Computed values

| compound | case | functional | remark | result |
|---|---|---|---|---|
| bare (10$\bar{1}$0)-oriented GaN surface | ordered monolayer of the phosphonic acid C18H39O3P (R-PO(OH)2 → RPO3H* + H*, R = octadecyl, H* on a surface anion), 3.04 molecules per nm², 1 per cell | r2SCAN+rVV10 on rev-vdW-DF2 geometries | not checked against measurements; protons moved, so the layer isn't quite the equation's product | per-molecule reaction energy ΔE$_{r}$ (from the uncoated surface and gaseous reactant, ΔE$_{r}$ < 0 favorable) -6.91 eV |
| unpassivated (110) face of rutile-structured TiO$_{2}$ | ordered monolayer of the thiol C2H6S (R-SH → RS* + H*, R = ethyl, H* on a surface anion), 2.61 molecules per nm², 1 per cell | rev-vdW-DF2 | not checked against measurements; sensitive to the slab's thickness; protons moved, so the layer isn't quite the equation's product | per-molecule reaction energy ΔE$_{r}$ (from the uncoated surface and gaseous reactant, ΔE$_{r}$ < 0 favorable) -1.05 eV; reaction energy per unit area relative to the uncoated surface and gas-phase molecules (negative = favorable) -2.7 eV/nm² |
| bare (100)-oriented MgO surface | ordered monolayer of the amine C12H27N (R-NH2 → RNH2*, R = dodecyl), 3.79 molecules per nm², 1 per cell | BEEF-vdW on rev-vdW-DF2 geometries | not checked against measurements | per-molecule reaction energy ΔE$_{r}$ (from the uncoated surface and gaseous reactant, ΔE$_{r}$ < 0 favorable) -1.16 eV |
| clean monoclinic ZrO$_{2}$($\bar{1}$11) | ordered monolayer of the sulfonic acid C10H5F17O3S (R-SO3H → RSO3* + H*, R = 1H,1H,2H,2H-perfluorodecyl, H* on a surface anion), 3.38 molecules per nm², 3 per cell | r2SCAN+rVV10 on rev-vdW-DF2 geometries | not checked against measurements | per-molecule reaction energy ΔE$_{r}$ (from the uncoated surface and gaseous reactant, ΔE$_{r}$ < 0 favorable) -3.76 eV |
| bare tetragonal SrTiO3(001), SrO-ended | ordered monolayer of the phosphonic acid C6H7O3P (R-PO(OH)2 → RPO3H* + H*, R = phenyl, H* on a surface anion), 4.95 molecules per nm², 3 per cell | rev-vdW-DF2 | not checked against measurements | per-molecule reaction energy ΔE$_{r}$ (from the uncoated surface and gaseous reactant, ΔE$_{r}$ < 0 favorable) -2.91 eV; reaction energy per unit area relative to the uncoated surface and gas-phase molecules (negative = favorable) -14.4 eV/nm² |
| bare Ta(110) | ordered monolayer of the thiol C12H10S (R-SH → RS* + ½ H2, R = biphenyl-4-yl), 3.72 molecules per nm², 2 per cell | BEEF-vdW on rev-vdW-DF2 geometries | not checked against measurements; a packing with broken molecules is lower, so the layer may not last | per-molecule reaction energy ΔE$_{r}$ (from the uncoated surface and gaseous reactant, ΔE$_{r}$ < 0 favorable) -3.01 eV |
| bare Rh(111) | ordered monolayer of the amine C12H27N (R-NH2 → RNH2*, R = dodecyl), 5.36 molecules per nm², 1 per cell | optB88-vdW on rev-vdW-DF2 geometries | not checked against measurements | per-molecule reaction energy ΔE$_{r}$ (from the uncoated surface and gaseous reactant, ΔE$_{r}$ < 0 favorable) -2.25 eV |
| bare TiN(100) | ordered monolayer of the alkyne C8H6 (R-C≡CH → RCC* + ½ H2, R = phenyl), 3.74 molecules per nm², 1 per cell | r2SCAN+rVV10 on rev-vdW-DF2 geometries | not checked against measurements | per-molecule reaction energy ΔE$_{r}$ (from the uncoated surface and gaseous reactant, ΔE$_{r}$ < 0 favorable) -0.86 eV; work function of the bare surface 2.80 eV |
| bare (100)-oriented ZrN surface | ordered monolayer of the phosphonic acid C4H11O3P (R-PO(OH)2 → RPO3H* + ½ H2, R = butyl), 3.82 molecules per nm², 2 per cell | BEEF-vdW on rev-vdW-DF2 geometries | not checked against measurements | per-molecule reaction energy ΔE$_{r}$ (from the uncoated surface and gaseous reactant, ΔE$_{r}$ < 0 favorable) -3.70 eV; work function of the bare surface 2.70 eV |
| pristine (111) facet of Pt | ordered monolayer of the sulfonic acid C6H6O3S (R-SO3H → RSO3* + ½ H2, R = phenyl), 3.75 molecules per nm², 1 per cell | r2SCAN+rVV10 on rev-vdW-DF2 geometries | not checked against measurements; includes a rearrangement of the surface | per-molecule reaction energy ΔE$_{r}$ (from the uncoated surface and gaseous reactant, ΔE$_{r}$ < 0 favorable) -0.95 eV |
| bare Cu(110) | ordered monolayer of the phosphonic acid C12H27O3P (R-PO(OH)2 → RPO3H* + ½ H2, R = dodecyl), 3.19 molecules per nm², 2 per cell | optB88-vdW on rev-vdW-DF2 geometries | not checked against measurements; a thicker slab binds a little more weakly | per-molecule reaction energy ΔE$_{r}$ (from the uncoated surface and gaseous reactant, ΔE$_{r}$ < 0 favorable) -3.14 eV |
| pristine (111) facet of Al | ordered monolayer of the alcohol C12H26O (R-OH → RO* + ½ H2, R = dodecyl), 4.15 molecules per nm², 2 per cell | BEEF-vdW on rev-vdW-DF2 geometries | not checked against measurements; a thicker slab binds a little more weakly | per-molecule reaction energy ΔE$_{r}$ (from the uncoated surface and gaseous reactant, ΔE$_{r}$ < 0 favorable) -1.83 eV |
| pristine (0001) facet of Re | ordered monolayer of the amine C4H11N (R-NH2 → RNH2*, R = butyl), 3.81 molecules per nm², 1 per cell | optB88-vdW on rev-vdW-DF2 geometries | not checked against measurements | per-molecule reaction energy ΔE$_{r}$ (from the uncoated surface and gaseous reactant, ΔE$_{r}$ < 0 favorable) -1.43 eV |
| OH-saturated 4H-SiC(0001), each outermost Si carrying one OH | ordered monolayer of the aminosilane C10H12F5NSi (O-H* + R-SiMe2(NMe2) → O-SiMe2R* + HNMe2, R = pentafluorophenyl), 3.05 molecules per nm², 2 per cell | rev-vdW-DF2 | not checked against measurements; on the hexagonally stacked one of this polytype's two terraces | per-molecule reaction energy ΔE$_{r}$ (from the uncoated surface and gaseous reactant, ΔE$_{r}$ < 0 favorable) 0.43 eV; reaction energy per unit area relative to the uncoated surface and gas-phase molecules (negative = favorable) 1.3 eV/nm² |
| hydrogen-terminated germanium (111) surface with a single hydrogen atom on every outermost germanium atom | ordered monolayer of the alkene C10H20 (Ge-H* + R-CH=CH2 → Ge-CH2CH2R*, R = octyl), 4.81 molecules per nm², 2 per cell | rev-vdW-DF2 | not checked against measurements | per-molecule reaction energy ΔE$_{r}$ (from the uncoated surface and gaseous reactant, ΔE$_{r}$ < 0 favorable) -1.95 eV; reaction energy per unit area relative to the uncoated surface and gas-phase molecules (negative = favorable) -9.4 eV/nm² |
| bare Ag(111) | ordered monolayer of the sulfonic acid C12H26O3S (R-SO3H → RSO3* + ½ H2, R = dodecyl), 3.97 molecules per nm², 2 per cell | BEEF-vdW on rev-vdW-DF2 geometries | not checked against measurements | per-molecule reaction energy ΔE$_{r}$ (from the uncoated surface and gaseous reactant, ΔE$_{r}$ < 0 favorable) -1.35 eV; work function of the bare surface 4.67 eV |
| bare (110)-oriented RuAl surface | ordered monolayer of the alkyne C12H5F17 (R-C≡CH → RCC* + ½ H2, R = 1H,1H,2H,2H-perfluorodecyl), 2.28 molecules per nm², 2 per cell | rev-vdW-DF2 | not checked against measurements; r2SCAN+rVV10's magnetism here may be an artefact | per-molecule reaction energy ΔE$_{r}$ (from the uncoated surface and gaseous reactant, ΔE$_{r}$ < 0 favorable) -2.80 eV; reaction energy per unit area relative to the uncoated surface and gas-phase molecules (negative = favorable) -6.4 eV/nm²; work function of the bare surface 4.95 eV |
| hydroxylated wurtzite ZnO(0001), with 5.6 bridging OH per nm² | ordered monolayer of the aminosilane C10H17NSi (O-H* + R-SiMe2(NMe2) → O-SiMe2R* + HNMe2, R = phenyl), 2.77 molecules per nm², 2 per cell | optB88-vdW on rev-vdW-DF2 geometries | not checked against measurements; the polar slab has an unscreened field; includes a rearrangement of the surface | per-molecule reaction energy ΔE$_{r}$ (from the uncoated surface and gaseous reactant, ΔE$_{r}$ < 0 favorable) -1.28 eV |
| bare tetragonal W2N(001), of the β-Mo2N type | ordered monolayer of the thiol C4H10S (R-SH → RS* + ½ H2, R = butyl), 5.46 molecules per nm², 1 per cell | optB88-vdW on rev-vdW-DF2 geometries | not checked against measurements; the uncoated surface has a lower, rebuilt form | per-molecule reaction energy ΔE$_{r}$ (from the uncoated surface and gaseous reactant, ΔE$_{r}$ < 0 favorable) -2.64 eV |
| bare CoSi2(111), ending in a Si-Co-Si trilayer | ordered monolayer of the phosphonic acid C12H27O3P (R-PO(OH)2 → RPO3H* + ½ H2, R = dodecyl), 3.28 molecules per nm², 2 per cell | optB88-vdW on rev-vdW-DF2 geometries | not checked against measurements | per-molecule reaction energy ΔE$_{r}$ (from the uncoated surface and gaseous reactant, ΔE$_{r}$ < 0 favorable) -3.30 eV |
| bare (110)-oriented RuO$_{2}$ surface | ordered monolayer of the carboxylic acid C19H38O2 (R-COOH → RCOO* + H*, R = octadecyl, H* on a surface anion), 5.1 molecules per nm², 2 per cell | BEEF-vdW on rev-vdW-DF2 geometries | not checked against measurements; r2SCAN+rVV10's magnetism here may be an artefact; not every molecule is bonded to the surface; protons moved, so the layer isn't quite the equation's product; without spin, though the layer may be magnetic | per-molecule reaction energy ΔE$_{r}$ (from the uncoated surface and gaseous reactant, ΔE$_{r}$ < 0 favorable) -2.10 eV |
| pristine (111) facet of Ir | ordered monolayer of the thiol C10H5F17S (R-SH → RS* + ½ H2, R = 1H,1H,2H,2H-perfluorodecyl), 2.24 molecules per nm², 1 per cell | optB88-vdW on rev-vdW-DF2 geometries | not checked against measurements; a thicker slab probably binds a little more strongly | per-molecule reaction energy ΔE$_{r}$ (from the uncoated surface and gaseous reactant, ΔE$_{r}$ < 0 favorable) -2.77 eV |
| bare TiC(100) | ordered monolayer of the thiol C6H6S (R-SH → RS* + ½ H2, R = phenyl), 4.29 molecules per nm², 2 per cell | rev-vdW-DF2 | not checked against measurements | per-molecule reaction energy ΔE$_{r}$ (from the uncoated surface and gaseous reactant, ΔE$_{r}$ < 0 favorable) -0.96 eV; reaction energy per unit area relative to the uncoated surface and gas-phase molecules (negative = favorable) -4.1 eV/nm²; work function of the bare surface 4.68 eV |
| bare (10$\bar{1}$0)-oriented AlN surface | ordered monolayer of the phosphonic acid C11H26NO3P (R-PO(OH)2 → RPO3H* + H*, R = 11-aminoundecyl, H* on a surface anion), 3.24 molecules per nm², 1 per cell | rev-vdW-DF2 | not checked against measurements; protons moved, so the layer isn't quite the equation's product | per-molecule reaction energy ΔE$_{r}$ (from the uncoated surface and gaseous reactant, ΔE$_{r}$ < 0 favorable) -7.37 eV; reaction energy per unit area relative to the uncoated surface and gas-phase molecules (negative = favorable) -23.9 eV/nm² |